HSE06 ΔSCF on r²SCAN+rVV10 geometries run on clean (001) face of ZrO2 in the monoclinic phase, surface Zr atom (bonded to 5 O, and to S of the adsorbate; 0.8 Å below the adsorbate-free surface's top heavy atom) beside reacted EtSH (split into C2H5S (on Zr) and H (on O)), coverage 0.93 per nm² (remark: its lab check passed, but had no case like this; the surface is metastable, as it has a lower form; its calibration, in a metal, may not carry over; other products may be lower; less sure for a transition metal in a compound) finished: EB(Zr 3d5/2) (adsorbate-free surface E_vac = 0, calibrated to one experimental line) = 187.06 eV